Computed values

Chlorine on the oxygen site in La4O in R-3m, rhombohedral (1 out of 7) was studied in r²SCAN, where its substitution energy equals 2.0 eV.